Calculated properties

[r2SCAN+D3(BJ)-ATM] orthorhombic Mo2TiTa (space group Cmmm): density of states within about 0.2 eV of the Fermi level = 1.058 states/eV per atom, mean Fermi velocity = 4.144 10⁵ m/s
[TM] tetragonal Sn2ZnY (space group P4/nmm), ε_biax = +1% in the (001) plane, all other strains zero: density of states within about 0.2 eV of the Fermi level = 0.415 states/eV per atom
[LDA] LuWF6 (space group Fm-3m): density of states within about 0.2 eV of the Fermi level = 1.560 states/eV per atom
[PBEsol] orthorhombic Ni2Ti (space group Cmcm), +2% [010] uniaxial strain, lateral dimensions fixed (remark: doubtful: the average over energy may be far from the value at the Fermi level itself, and can even change the other way): density of states within about 0.2 eV of the Fermi level = 0.904 states/eV per atom
[r2SCAN+rVV10] NiPt5Fe2 (space group I4/mmm), -3.6% biaxial strain in the (001) plane: density of states within about 0.2 eV of the Fermi level = 0.682 states/eV per atom, spin polarisation near the Fermi level = -41.28 %, largest spin moment on one atom = 3.467 μB, energy relative to the unstrained cell = 42.07 meV/atom, mean in-plane stress, positive in tension = -14.38 GPa
[HSE06] orthorhombic Ga2Ag3Ca (space group Cmmm): density of states within about 0.2 eV of the Fermi level = 0.269 states/eV per atom
[PBEsol] rhombohedral CuCo3NbTa (space group R3m), ε_biax = +3% in the (0001) plane, all other strains zero: density of states within about 0.2 eV of the Fermi level = 1.199 states/eV per atom, energy relative to the unstrained cell = 37.22 meV/atom, mean in-plane stress, positive in tension = 14.79 GPa
[r²SCAN] cubic InAg2 (space group Fd-3m): density of states within about 0.2 eV of the Fermi level = 0.328 states/eV per atom
[WC] tetragonal In2ZnMgSr (space group I-4m2): density of states within about 0.2 eV of the Fermi level = 0.453 states/eV per atom
[mBEEF] trigonal V2Zr4C3 (space group P31m), lattice fixed to that of Nb4V2C3: density of states within about 0.2 eV of the Fermi level = 0.657 states/eV per atom
[HISS] orthorhombic CuCd2Ti6 (space group Fmmm), +2.25% [010] uniaxial strain, lateral dimensions fixed: density of states within about 0.2 eV of the Fermi level = 0.332 states/eV per atom
[HSE06+D3(BJ)] monoclinic TiZr2Se4Te2 (space group C2/m): density of states within about 0.2 eV of the Fermi level = 0.135 states/eV per atom
[PBEsol] orthorhombic PtSi (space group Pnma), +2% uniaxial strain along [001], other dimensions held: density of states within about 0.2 eV of the Fermi level = 0.250 states/eV per atom, energy relative to the unstrained cell = 5.618 meV/atom, uniaxial stress, positive in tension = 5.733 GPa
[r2SCAN+rVV10] tetragonal Mg4CuIr (space group P4/mmm), lattice fixed to that of IrCuIn4: density of states within about 0.2 eV of the Fermi level = 0.331 states/eV per atom
[PBEsol] hexagonal SnHf3 (space group P63/mmc): density of states within about 0.2 eV of the Fermi level = 0.736 states/eV per atom
[HISS] orthorhombic Sn2Cu2AuAg3 (space group Amm2) (remark: doubtful: differences from other cells or methods may come from unequal k-meshes, smearings or other settings): density of states within about 0.2 eV of the Fermi level = 0.177 states/eV per atom